Relaxed structures from a DFT study of an O vacancy holding one H in amorphous In-Ti oxide (In:Ti = 5:1)

They can include metastable forms and reference structures, such as a clean host or a free molecule. Learned potentials proposed many of the starting structures, and made any amorphous part.

A periodic cell (HIn50O94Ti10, charge +1), relaxed in r2SCAN:
155
Lattice="12.5954 0 0 0 12.5954 0 0 0 12.5954" pbc="T T T"
In 1.162 9.517 0.054
O 9.914 0.147 0.209
In 9.993 10.535 0.309
In 4.525 11.215 0.284
In 7.754 0.156 0.448
O 12.475 1.066 0.489
In 1.528 2.329 0.473
O 7.772 7.386 0.488
O 0.803 7.477 0.52
O 5.664 0.424 0.645
O 3.562 2.233 0.603
O 7.916 10.658 0.59
O 2.402 11.484 0.634
In 4.512 7.089 0.741
O 7.825 3.173 0.934
O 10.47 5.455 0.877
In 7.871 5.337 1.045
In 11.209 7.431 1.016
In 5.046 3.452 1.349
O 5.697 5.423 1.574
O 2.946 8.546 1.602
O 9.829 8.803 1.832
In 7.622 9.003 1.822
In 11.194 0.66 2.058
O 0.718 5.644 2.081
In 11.606 4.259 2.206
O 0.603 9.682 2.21
O 5.726 8.057 2.257
O 5.052 10.899 2.254
O 0.889 3.164 2.375
Ti 1.446 7.536 2.405
O 10.493 11.311 2.469
O 7.846 0.536 2.606
In 1.761 11.46 2.612
O 10.408 2.498 2.697
O 3.059 6.347 2.738
In 5.392 0.374 2.764
In 8.098 2.674 2.916
Ti 2.129 4.781 2.947
O 3.463 3.546 2.968
O 5.921 2.509 3.071
O 7.899 5.152 3.111
O 12.044 7.498 3.142
O 3.135 0.445 3.234
In 4.197 9.29 3.221
O 0.336 0.287 3.351
In 11.264 9.481 3.383
In 6.117 6.415 3.561
O 7.662 9.931 3.704
In 1.731 1.91 3.837
In 8.877 11.718 3.757
O 11.051 4.721 4.181
O 1.844 7.936 4.281
O 2.713 10.51 4.259
In 4.78 3.2 4.737
O 1.687 5.056 4.715
O 7.682 7.357 4.712
O 5.41 0.23 4.817
O 10.559 0.479 4.82
O 8.572 3.215 4.891
O 5.006 5.297 4.87
In 8.941 5.462 4.854
O 4.678 8.181 4.891
O 12.481 10.673 4.85
In 10.706 2.686 4.983
O 9.92 9.366 5.047
In 12.184 6.31 5.176
In 3.316 6.498 5.17
O 0.147 2.285 5.341
Ti 8.05 9.017 5.338
Ti 1.281 9.407 5.319
In 3.41 12.374 5.343
Ti 12.379 12.484 5.292
O 3.026 2.3 5.454
O 8.389 11.602 5.706
O 1.465 0.03 6.036
O 12.497 8.301 6.006
O 10.264 6.415 6.063
In 6.449 11.937 6.365
In 1.494 3.603 6.469
O 6.607 9.778 6.535
O 5.646 2.872 6.598
O 7.793 5.146 6.84
O 2.21 9.806 6.752
In 7.713 2.955 6.91
O 0.228 5.245 6.92
In 4.537 9.035 6.868
In 9.625 0.147 6.985
O 9.895 2.36 6.983
O 3.159 7.347 7.025
In 10.799 9.094 7.013
O 4.451 11.481 6.961
O 11.744 12.428 7.132
O 8.676 8.356 7.204
O 7.557 0.851 7.391
O 3.094 4.719 7.365
In 9.346 6.371 7.933
O 5.742 7.557 8.002
O 9.678 10.718 7.968
O 2.033 2.262 8.088
In 4.251 3.075 8.148
Ti 6.513 5.919 8.065
In 0.794 0.586 8.166
Ti 2.606 6.289 8.429
In 7.784 9.755 8.509
O 10.92 7.603 8.558
In 1.611 9.608 8.739
In 12.297 6.015 8.778
O 5.595 4.662 8.917
O 1.254 7.58 8.921
O 12.068 9.962 8.899
In 10.192 2.713 9.012
O 3.945 9.574 8.961
O 6.664 11.539 8.957
In 4.346 11.681 9.035
O 7.934 2.665 9.147
O 10.452 4.862 9.094
O 2.06 11.722 9.056
O 5.251 1.25 9.216
O 9.854 0.443 9.294
Ti 7.075 0.808 9.292
O 7.745 6.335 9.319
O 12.191 2.056 9.464
Ti 10.758 11.376 9.5
O 1.425 5.12 9.616
O 3.712 6.626 9.768
In 1.403 3.071 10.018
In 5.111 8.204 10.043
O 3.549 3.313 10.149
O 7.176 8.779 10.284
In 11.2 8.533 10.421
O 12.166 12.107 10.548
O 9.868 10.375 10.687
In 4.651 4.979 10.872
O 12.016 6.467 10.979
O 4.051 12.1 11.046
O 7.454 0.953 11.103
O 9.582 7.381 11.147
O 1.985 1.361 11.165
O 10.019 2.97 11.19
Ti 7.784 7.21 11.174
In 1.656 11.929 11.189
In 4.305 1.647 11.319
In 7.768 3.088 11.338
In 10.346 5.159 11.282
In 11.222 1.213 11.396
O 5.773 6.711 11.476
O 8.219 5.155 11.57
O 5.683 3.337 11.819
In 1.288 5.819 11.781
H 3.527 9.206 11.811
O 0.611 3.843 11.959
O 4.488 9.178 11.972
O 3.266 5.64 12.415
O 11.583 9.229 12.387

A periodic cell (HIn50O94Ti10, charge +1), relaxed in HSE06:
155
Lattice="12.5954 0 0 0 12.5954 0 0 0 12.5954" pbc="T T T"
In 1.127 9.523 0.055
O 9.916 0.126 0.215
In 10.004 10.528 0.305
In 4.486 11.228 0.279
In 7.747 0.12 0.445
O 12.438 1.16 0.527
In 1.549 2.332 0.503
O 7.792 7.374 0.47
O 0.802 7.479 0.53
O 3.581 2.228 0.6
O 7.942 10.636 0.613
O 2.384 11.527 0.627
O 5.673 0.387 0.672
In 4.517 7.086 0.732
O 10.53 5.442 0.87
O 7.788 3.187 0.955
In 7.848 5.336 1.041
In 11.226 7.416 1.045
In 5.08 3.44 1.339
O 5.701 5.424 1.559
O 2.945 8.529 1.599
O 9.841 8.787 1.841
In 7.647 8.974 1.819
In 11.168 0.657 2.068
O 0.745 5.625 2.072
In 11.633 4.249 2.226
O 5.734 8.049 2.25
O 0.577 9.722 2.184
O 4.979 10.905 2.248
O 0.935 3.152 2.436
Ti 1.462 7.508 2.397
O 10.477 11.31 2.488
O 7.877 0.532 2.588
In 1.742 11.475 2.593
O 10.412 2.5 2.708
O 3.027 6.361 2.742
In 5.331 0.375 2.766
In 8.095 2.647 2.917
O 3.541 3.66 2.904
Ti 2.132 4.765 2.977
O 5.914 2.484 3.092
O 7.901 5.186 3.106
O 12.062 7.501 3.135
In 4.183 9.278 3.197
O 3.104 0.452 3.273
O 0.31 0.276 3.352
In 11.257 9.474 3.376
In 6.125 6.411 3.541
O 7.665 9.89 3.712
In 8.837 11.68 3.731
In 1.678 1.864 3.938
O 11.05 4.723 4.179
O 2.671 10.482 4.224
O 1.831 7.95 4.271
In 4.769 3.268 4.717
O 1.687 5.113 4.722
O 7.664 7.339 4.739
O 5.378 0.113 4.798
O 10.607 0.491 4.83
O 8.568 3.214 4.884
O 4.999 5.353 4.865
In 8.924 5.438 4.86
O 4.659 8.237 4.897
O 12.461 10.661 4.856
In 10.699 2.687 4.993
O 9.905 9.342 5.045
In 12.162 6.308 5.183
In 3.309 6.551 5.159
Ti 8.057 8.976 5.346
Ti 1.25 9.39 5.314
In 3.404 12.21 5.319
Ti 12.351 12.454 5.277
O 0.123 2.347 5.389
O 2.992 2.485 5.419
O 8.408 11.69 5.683
O 1.49 0.103 5.941
O 12.466 8.299 5.996
O 10.242 6.381 6.065
In 6.464 11.928 6.357
In 1.495 3.673 6.473
O 6.657 9.784 6.542
O 5.636 2.884 6.575
O 2.139 9.842 6.737
In 7.699 2.934 6.92
O 7.789 5.123 6.859
O 0.224 5.284 6.929
In 4.584 9.017 6.883
In 9.643 0.145 7.011
O 9.871 2.346 6.99
O 3.156 7.378 7.022
In 10.78 9.077 7.011
O 4.471 11.435 6.971
O 11.787 12.418 7.118
O 8.682 8.344 7.215
O 7.533 0.837 7.414
O 3.095 4.759 7.399
In 9.36 6.352 7.943
O 5.756 7.537 7.997
O 9.701 10.708 7.965
In 0.841 0.621 8.089
O 2.038 2.301 8.076
In 4.247 3.102 8.128
Ti 6.523 5.908 8.072
Ti 2.617 6.315 8.431
In 7.813 9.764 8.521
O 10.929 7.596 8.553
In 1.605 9.617 8.728
In 12.31 6.021 8.794
O 5.602 4.661 8.911
O 1.27 7.595 8.931
O 12.075 9.959 8.949
In 10.207 2.696 9.015
O 3.955 9.569 8.954
O 6.673 11.532 8.985
O 2.049 11.739 9.039
In 4.359 11.665 9.04
O 10.47 4.85 9.099
O 5.257 1.243 9.216
O 7.939 2.637 9.158
O 9.898 0.42 9.266
Ti 7.056 0.803 9.302
O 7.753 6.312 9.316
O 12.209 2.044 9.466
Ti 10.788 11.361 9.525
O 1.436 5.133 9.62
O 3.738 6.63 9.743
In 1.408 3.076 10.024
In 5.119 8.206 10.045
O 3.558 3.312 10.131
O 7.185 8.755 10.265
In 11.187 8.515 10.423
O 12.135 12.089 10.629
O 9.87 10.369 10.679
In 4.65 4.982 10.861
O 12.015 6.456 10.979
O 4.05 12.117 11.036
O 7.457 0.946 11.112
O 9.565 7.357 11.098
O 1.975 1.366 11.183
O 10.024 2.959 11.184
Ti 7.786 7.192 11.157
In 1.648 11.935 11.171
In 4.281 1.661 11.304
In 7.768 3.074 11.344
In 10.346 5.153 11.283
In 11.232 1.221 11.417
O 5.781 6.713 11.465
O 8.231 5.135 11.582
O 5.68 3.34 11.806
In 1.287 5.824 11.787
H 3.522 9.215 11.796
O 0.678 3.844 11.967
O 4.479 9.196 11.958
O 3.275 5.689 12.372
O 11.555 9.194 12.385

A periodic cell (HIn50O94Ti10, charge +1), relaxed in r2SCAN:
155
Lattice="12.5954 0 0 0 12.5954 0 0 0 12.5954" pbc="T T T"
O 9.926 0.096 0.243
In 4.477 10.995 0.216
In 7.733 0.075 0.424
O 7.718 7.404 0.45
In 10.073 10.465 0.362
O 5.613 0.344 0.483
O 12.493 1.006 0.51
In 1.522 2.313 0.518
O 2.248 11.248 0.471
O 1.144 7.646 0.599
O 7.981 10.609 0.62
O 3.565 2.191 0.714
In 4.595 7.115 0.701
O 10.344 5.506 0.906
O 7.936 3.241 0.951
In 7.982 5.378 1.069
In 11.386 7.392 1.107
In 4.888 3.65 1.33
O 0.508 5.462 1.622
O 5.75 5.511 1.593
In 7.673 8.962 1.841
O 9.855 8.72 1.883
O 2.946 9.1 1.974
In 11.181 0.598 2.077
In 11.482 4.198 2.185
O 5.087 10.999 2.184
O 5.708 8.118 2.296
O 0.833 3.136 2.39
Ti 1.544 8.095 2.462
O 10.424 11.271 2.536
In 1.798 11.394 2.549
In 5.247 0.494 2.609
O 7.751 0.556 2.551
O 2.886 6.53 2.606
O 0.507 9.732 2.564
O 10.371 2.439 2.706
Ti 1.962 4.94 2.788
In 8.019 2.676 2.91
O 3.377 3.825 2.917
O 5.813 2.585 3.007
O 3.051 0.471 3.111
O 7.906 5.209 3.149
O 12.08 7.451 3.184
O 0.297 0.21 3.377
In 4.437 9.526 3.419
In 11.174 9.422 3.496
In 6.157 6.457 3.567
O 7.599 9.89 3.737
In 8.745 11.724 3.706
In 1.616 1.885 3.816
O 11.01 4.715 4.178
O 1.861 8.043 4.389
O 2.715 10.618 4.359
O 1.549 5.164 4.579
O 5.366 0.118 4.669
In 4.723 3.303 4.697
O 10.52 0.495 4.843
O 4.96 5.38 4.843
O 7.666 7.358 4.81
O 8.516 3.19 4.882
In 8.948 5.457 4.901
In 10.654 2.682 4.983
In 3.267 6.582 5.029
O 4.703 8.243 4.971
O 12.354 10.672 5.025
O 9.864 9.307 5.138
In 12.209 6.332 5.175
O 2.994 2.323 5.337
In 3.379 12.463 5.33
Ti 12.31 12.465 5.304
O 0.109 2.364 5.357
Ti 8.012 9.025 5.416
Ti 1.261 9.486 5.394
O 8.349 11.595 5.677
O 1.422 0.089 6.019
O 12.479 8.32 6.042
O 10.312 6.32 6.151
In 6.405 11.976 6.307
In 1.506 3.62 6.407
O 5.618 2.812 6.532
O 6.565 9.812 6.615
O 7.773 5.14 6.842
O 2.198 9.813 6.85
In 7.684 2.95 6.921
In 4.485 8.99 6.947
In 9.588 0.139 6.975
O 9.861 2.369 6.999
O 0.471 5.401 6.964
O 3.051 7.285 6.969
O 4.436 11.667 6.995
In 10.812 9.109 7.088
O 11.697 12.465 7.166
O 3.213 4.623 7.284
O 8.668 8.36 7.287
O 7.534 0.831 7.4
O 2.053 2.304 8.043
In 9.336 6.393 7.988
O 5.65 7.519 8.035
O 9.635 10.741 7.998
In 0.774 0.661 8.096
Ti 6.476 5.912 8.054
In 4.304 2.97 8.171
Ti 2.635 6.089 8.274
O 10.979 7.572 8.616
In 7.735 9.767 8.568
In 12.271 5.931 8.822
In 1.596 9.766 8.837
O 5.596 4.611 8.889
O 12.039 9.983 8.887
In 10.183 2.69 9.037
O 1.259 7.634 8.986
O 3.943 9.621 8.966
O 10.449 4.851 9.124
O 6.682 11.552 9.075
In 4.365 11.736 9.052
O 2.04 11.859 9.059
O 7.935 2.667 9.158
O 9.821 0.443 9.348
Ti 7.124 0.795 9.332
O 5.288 1.244 9.288
O 7.702 6.33 9.303
O 12.206 2.041 9.46
Ti 10.732 11.38 9.526
O 1.423 5.109 9.56
O 3.636 6.553 9.688
H 1.508 7.48 9.907
In 1.436 3.066 10.013
In 4.955 8.203 10.138
O 3.577 3.254 10.153
O 7.061 8.773 10.306
In 11.193 8.523 10.495
O 12.138 12.083 10.612
O 9.883 10.346 10.721
In 4.622 4.945 10.832
O 9.536 7.339 11.027
O 7.515 0.982 11.137
O 12.078 6.45 11.135
Ti 7.733 7.206 11.144
O 3.992 12.029 11.059
O 2.051 1.407 11.223
O 10.032 2.978 11.211
In 1.6 12.042 11.174
In 10.319 5.189 11.312
In 11.198 1.21 11.442
In 4.37 1.585 11.44
In 7.761 3.104 11.384
O 5.741 6.661 11.42
O 8.188 5.163 11.56
O 5.668 3.347 11.875
O 0.607 3.736 11.895
In 1.242 5.699 12.133
O 4.15 8.948 12.082
In 1.814 9.274 12.069
O 11.651 9.14 12.442
O 3.323 5.539 12.496

A periodic cell (HIn50O94Ti10, charge +1), relaxed in HSE06:
155
Lattice="12.5954 0 0 0 12.5954 0 0 0 12.5954" pbc="T T T"
O 9.918 0.068 0.246
In 4.462 11.011 0.209
In 7.719 0.052 0.419
O 7.73 7.406 0.434
In 10.055 10.462 0.363
O 5.606 0.334 0.501
O 12.443 1.1 0.511
In 1.519 2.337 0.511
O 2.23 11.243 0.458
O 1.088 7.674 0.625
O 7.977 10.597 0.634
O 3.563 2.226 0.696
In 4.657 7.113 0.663
O 10.375 5.506 0.897
O 7.922 3.261 0.979
In 7.989 5.384 1.073
In 11.329 7.407 1.161
In 4.933 3.628 1.341
O 0.511 5.439 1.646
O 5.761 5.505 1.58
In 7.668 8.95 1.847
O 9.829 8.729 1.94
O 2.905 9.103 1.97
In 11.172 0.597 2.073
In 11.49 4.192 2.202
O 5.045 10.986 2.172
O 5.705 8.111 2.287
O 0.865 3.133 2.406
O 7.767 0.54 2.536
Ti 1.521 8.097 2.478
In 5.216 0.475 2.612
O 2.825 6.548 2.621
O 0.488 9.735 2.597
O 10.41 11.282 2.554
In 1.786 11.382 2.551
O 10.379 2.437 2.708
Ti 1.971 4.929 2.805
In 8.027 2.634 2.909
O 3.417 3.879 2.883
O 5.814 2.559 3.024
O 3.033 0.461 3.108
O 7.912 5.293 3.147
O 12.063 7.457 3.199
O 0.286 0.201 3.367
In 4.401 9.515 3.399
In 11.164 9.44 3.526
In 6.151 6.467 3.564
In 8.713 11.688 3.691
In 1.595 1.861 3.833
O 7.59 9.866 3.752
O 10.991 4.71 4.178
O 1.845 8.06 4.396
O 2.702 10.616 4.36
O 5.353 0.051 4.646
O 1.566 5.16 4.579
In 4.716 3.327 4.693
O 4.945 5.396 4.814
O 10.553 0.513 4.866
O 8.515 3.193 4.866
In 8.924 5.438 4.908
O 7.624 7.368 4.864
In 10.659 2.684 4.99
In 3.246 6.586 5.014
O 4.683 8.251 4.953
O 12.353 10.687 5.048
In 12.168 6.335 5.166
O 9.84 9.323 5.151
O 2.988 2.361 5.303
In 3.377 12.443 5.327
Ti 12.307 12.471 5.305
O 0.108 2.378 5.356
Ti 8.001 9.01 5.435
Ti 1.248 9.488 5.402
O 8.339 11.672 5.659
O 1.428 0.116 5.99
O 12.452 8.333 6.027
O 10.264 6.339 6.13
In 6.4 11.994 6.307
In 1.509 3.635 6.401
O 5.621 2.819 6.524
O 6.561 9.83 6.631
O 2.176 9.81 6.849
In 7.684 2.926 6.928
O 7.771 5.109 6.856
O 0.364 5.349 6.893
In 4.524 8.902 6.945
In 9.605 0.142 6.979
O 9.845 2.36 7.003
O 3.05 7.267 6.955
O 4.447 11.823 7.032
In 10.801 9.112 7.092
O 11.721 12.481 7.163
O 3.224 4.628 7.274
O 8.668 8.386 7.309
O 7.537 0.818 7.438
O 2.07 2.305 8.029
In 9.342 6.402 7.984
O 5.668 7.456 8.021
O 9.653 10.765 8
In 0.805 0.665 8.076
Ti 6.496 5.868 8.075
In 4.301 2.974 8.161
Ti 2.675 6.084 8.29
O 10.987 7.568 8.604
In 7.755 9.804 8.584
In 12.275 5.922 8.772
In 1.596 9.751 8.832
O 5.603 4.591 8.902
O 3.999 9.609 8.925
O 12.044 9.967 8.913
In 10.204 2.688 9.036
O 1.293 7.62 8.963
O 10.46 4.848 9.112
O 6.691 11.563 9.122
In 4.384 11.722 9.062
O 2.025 11.838 9.069
O 7.952 2.648 9.173
O 5.305 1.263 9.319
O 7.725 6.3 9.304
O 9.896 0.439 9.389
Ti 7.107 0.812 9.353
O 1.434 5.071 9.408
O 12.23 2.034 9.456
Ti 10.761 11.363 9.544
O 3.67 6.546 9.683
H 1.449 7.468 9.9
In 1.447 3.069 10.001
O 3.582 3.255 10.145
In 4.98 8.197 10.127
O 7.083 8.744 10.282
In 11.196 8.497 10.498
O 9.89 10.337 10.705
O 12.141 12.051 10.665
In 4.62 4.938 10.841
O 9.541 7.313 11.008
O 12.117 6.426 11.068
Ti 7.752 7.187 11.131
O 3.994 12.043 11.054
O 7.527 0.991 11.155
O 2.046 1.409 11.231
O 10.05 2.981 11.204
In 1.602 12.05 11.168
In 10.34 5.191 11.295
In 11.169 1.182 11.429
In 4.354 1.604 11.437
In 7.776 3.104 11.398
O 5.768 6.653 11.396
O 8.214 5.154 11.575
O 5.675 3.352 11.878
O 0.702 3.787 11.871
O 4.19 8.958 12.076
In 1.872 9.246 12.077
In 1.23 5.744 12.206
O 3.322 5.636 12.452
O 11.559 9.092 12.458

A periodic cell (HIn50O94Ti10, charge +1), relaxed in r2SCAN:
155
Lattice="12.5954 0 0 0 12.5954 0 0 0 12.5954" pbc="T T T"
In 4.486 10.945 0.09
O 9.932 0.324 0.219
In 10.344 10.664 0.296
O 2.142 11.167 0.28
In 7.814 0.063 0.42
In 1.169 9.361 0.403
O 12.553 1.229 0.542
O 7.823 7.383 0.481
In 11.105 7.366 0.488
O 5.713 0.073 0.56
In 1.697 2.365 0.623
In 4.558 7.248 0.645
O 0.729 7.353 0.642
O 8.221 10.623 0.554
H 12.013 11.356 0.643
O 3.761 2.056 0.743
O 10.422 5.378 0.875
O 7.785 3.229 0.959
In 7.951 5.359 1.061
In 5.118 3.576 1.351
O 5.723 5.561 1.542
O 2.844 8.474 1.623
O 10.079 8.755 1.666
In 7.802 9 1.752
In 11.226 0.585 2.016
O 4.229 11.026 2.138
O 0.667 5.567 2.209
O 5.736 8.22 2.215
In 11.57 4.233 2.25
O 0.627 9.66 2.425
In 5.062 0.458 2.532
O 7.882 0.542 2.529
O 0.908 3.13 2.492
In 1.859 11.466 2.525
Ti 1.335 7.395 2.565
O 10.446 11.3 2.621
O 10.438 2.438 2.743
O 2.96 6.319 2.838
In 8.086 2.615 2.905
O 3.556 3.66 2.885
O 5.894 2.46 3.037
O 2.942 0.582 3.145
Ti 2.11 4.707 3.054
O 7.871 5.212 3.119
In 4.082 9.258 3.23
O 0.259 0.178 3.427
In 11.248 9.415 3.358
In 6.103 6.521 3.523
O 12.192 7.476 3.467
O 7.676 9.886 3.638
In 8.785 11.726 3.727
In 1.509 1.842 4.023
O 11.019 4.704 4.227
O 2.641 10.583 4.287
O 2.002 7.985 4.357
O 5.323 0.005 4.553
In 4.774 3.22 4.695
O 7.67 7.373 4.737
O 1.725 5.025 4.829
O 5.06 5.305 4.848
In 8.93 5.458 4.842
O 10.527 0.471 4.935
O 8.525 3.202 4.875
O 4.736 8.152 4.858
In 10.667 2.68 5.003
O 9.905 9.283 5.023
O 12.367 10.569 4.993
In 3.363 6.465 5.196
In 12.2 6.289 5.284
Ti 8.042 9.024 5.335
Ti 1.31 9.38 5.326
Ti 12.274 12.346 5.31
In 3.359 12.394 5.311
O 3.018 2.313 5.423
O 0.091 2.404 5.506
O 8.342 11.542 5.686
O 1.395 0.069 5.996
O 10.255 6.436 6.048
O 0.024 8.293 6.19
In 6.391 12.004 6.232
O 6.532 9.836 6.54
O 5.633 2.811 6.557
In 1.528 3.64 6.554
O 2.38 9.841 6.68
O 7.796 5.151 6.844
In 7.692 2.956 6.916
In 4.572 8.959 6.862
In 9.574 0.145 6.96
O 9.851 2.374 6.987
O 0.299 5.309 7.03
O 3.145 7.337 7.045
In 10.818 9.12 6.96
O 4.454 11.839 6.995
O 8.659 8.381 7.188
O 11.71 12.391 7.224
O 7.524 0.829 7.367
O 3.151 4.715 7.436
In 9.378 6.361 7.901
O 5.779 7.561 8.035
O 9.667 10.717 7.957
In 0.797 0.624 8.093
O 2.083 2.252 8.134
Ti 6.564 5.935 8.098
In 4.312 3.05 8.171
Ti 2.629 6.285 8.467
O 10.94 7.599 8.518
In 7.748 9.787 8.471
In 1.605 9.594 8.564
O 12.098 10.011 8.794
O 5.674 4.638 8.914
In 12.324 6.042 8.88
O 3.987 9.614 8.891
In 10.208 2.699 8.999
O 2.016 11.689 9.043
In 4.37 11.71 9.024
O 7.944 2.662 9.146
O 10.481 4.859 9.072
O 1.298 7.628 9.078
O 6.675 11.544 9.055
O 9.822 0.473 9.256
Ti 7.107 0.798 9.309
O 5.292 1.279 9.276
O 7.839 6.361 9.323
Ti 10.794 11.473 9.41
O 12.23 2.109 9.499
O 1.465 5.14 9.67
O 3.789 6.621 9.741
In 1.462 3.091 10.072
In 5.096 8.279 10.096
O 3.608 3.326 10.169
In 11.131 8.655 10.255
O 7.238 8.787 10.273
O 12.209 12.184 10.497
O 9.978 10.48 10.666
In 4.709 4.996 10.859
O 3.97 12.107 11.012
O 7.459 0.971 11.125
O 12.015 6.344 11.088
In 1.637 12.114 11.092
O 10.022 2.952 11.171
In 10.334 5.066 11.249
Ti 7.796 7.223 11.15
O 2.096 1.467 11.274
In 4.387 1.638 11.347
O 9.685 7.432 11.264
In 7.781 3.081 11.358
O 5.897 6.691 11.395
In 11.306 1.282 11.46
O 8.241 5.157 11.557
O 5.701 3.353 11.839
In 1.357 5.806 11.837
O 4.484 9.029 11.966
O 0.784 3.832 12.055
O 11.891 9.174 12.074
O 3.353 5.694 12.406

A periodic cell (HIn50O94Ti10, charge +1), relaxed in HSE06:
155
Lattice="12.5954 0 0 0 12.5954 0 0 0 12.5954" pbc="T T T"
In 4.451 10.942 0.077
O 9.937 0.321 0.217
O 2.103 11.133 0.215
In 10.361 10.663 0.293
In 7.819 0.027 0.414
In 1.124 9.354 0.417
In 11.087 7.348 0.481
O 7.815 7.39 0.458
O 12.541 1.255 0.553
In 1.705 2.355 0.641
In 4.571 7.25 0.631
O 8.261 10.605 0.559
H 12.012 11.351 0.63
O 5.741 12.561 0.641
O 3.776 2.024 0.744
O 0.695 7.346 0.663
O 10.445 5.361 0.874
O 7.721 3.253 1.006
In 7.916 5.375 1.067
In 5.157 3.549 1.356
O 5.717 5.556 1.536
O 2.817 8.441 1.608
O 10.089 8.736 1.671
In 7.824 8.986 1.741
In 11.217 0.585 2.017
O 4.096 11.013 2.106
O 0.679 5.536 2.209
O 5.727 8.224 2.208
In 11.575 4.234 2.273
O 0.608 9.689 2.417
In 5.004 0.431 2.543
O 7.957 0.526 2.511
O 0.937 3.107 2.526
In 1.844 11.462 2.522
Ti 1.331 7.361 2.558
O 10.462 11.296 2.64
O 10.45 2.438 2.751
O 3.585 3.716 2.837
O 2.922 6.311 2.844
In 8.089 2.563 2.908
O 5.879 2.412 3.066
Ti 2.106 4.682 3.072
O 7.884 5.353 3.119
O 2.93 0.563 3.205
In 4.043 9.24 3.197
O 0.249 0.177 3.428
In 11.246 9.397 3.358
In 6.102 6.555 3.526
O 12.204 7.466 3.474
O 7.709 9.842 3.635
In 8.781 11.681 3.713
In 1.503 1.818 4.086
O 11.009 4.705 4.235
O 1.984 7.989 4.346
O 2.608 10.539 4.273
O 5.305 12.436 4.516
In 4.765 3.269 4.682
O 8.52 3.218 4.848
O 1.706 5.071 4.827
O 5.043 5.341 4.823
In 8.923 5.452 4.849
O 7.63 7.39 4.823
O 4.714 8.175 4.838
O 10.56 0.476 4.958
In 10.671 2.684 5.007
O 9.91 9.275 5.032
O 12.381 10.569 5
In 3.344 6.487 5.172
In 12.185 6.294 5.292
Ti 1.299 9.36 5.331
In 3.357 12.25 5.307
Ti 12.273 12.332 5.297
O 2.986 2.477 5.402
Ti 8.051 9.015 5.357
O 0.081 2.45 5.527
O 8.338 11.591 5.667
O 1.416 0.119 5.937
O 10.239 6.421 6.053
O 0.012 8.305 6.198
In 6.391 12.012 6.229
O 5.632 2.841 6.542
In 1.524 3.689 6.552
O 6.541 9.849 6.56
O 2.366 9.861 6.669
In 7.688 2.943 6.913
O 7.806 5.129 6.865
In 4.622 8.884 6.864
In 9.583 0.153 6.961
O 9.831 2.379 6.984
O 0.291 5.34 7.04
O 3.144 7.335 7.029
In 10.811 9.123 6.969
O 4.467 11.985 7.027
O 8.678 8.405 7.211
O 11.752 12.396 7.214
O 7.517 0.829 7.381
O 3.142 4.733 7.471
In 9.393 6.36 7.909
O 9.68 10.742 7.947
In 0.835 0.639 8.048
O 5.801 7.502 8.018
O 2.067 2.277 8.13
Ti 6.585 5.9 8.117
In 4.308 3.067 8.153
Ti 2.636 6.299 8.47
O 10.947 7.598 8.528
In 1.58 9.599 8.534
In 7.771 9.825 8.482
O 12.088 10.011 8.801
O 5.68 4.624 8.922
In 12.331 6.05 8.9
O 4.059 9.613 8.852
In 10.214 2.696 9
O 2.013 11.678 9.033
In 4.402 11.695 9.028
O 10.492 4.855 9.079
O 1.318 7.644 9.07
O 6.689 11.564 9.077
O 9.861 0.475 9.232
O 7.95 2.646 9.157
Ti 7.094 0.824 9.319
O 5.31 1.308 9.289
O 7.862 6.334 9.328
Ti 10.818 11.484 9.405
O 12.229 2.125 9.525
O 1.473 5.161 9.678
O 3.809 6.633 9.713
In 1.459 3.104 10.073
In 5.114 8.277 10.092
O 3.603 3.333 10.151
O 7.256 8.764 10.246
In 11.092 8.667 10.254
O 12.204 12.19 10.504
O 9.988 10.497 10.646
In 4.699 5.001 10.851
O 3.988 12.128 11.003
O 7.45 0.975 11.144
O 12.011 6.312 11.098
Ti 7.797 7.211 11.135
In 1.634 12.125 11.062
O 10.011 2.945 11.173
O 2.092 1.47 11.275
In 4.352 1.666 11.323
In 10.326 5.051 11.253
O 9.678 7.415 11.255
In 7.773 3.075 11.376
O 5.913 6.682 11.367
In 11.309 1.286 11.467
O 8.244 5.142 11.581
O 5.686 3.355 11.836
In 1.35 5.809 11.852
O 4.536 9.032 11.965
O 0.853 3.831 12.064
O 11.869 9.145 12.064
O 3.352 5.755 12.359
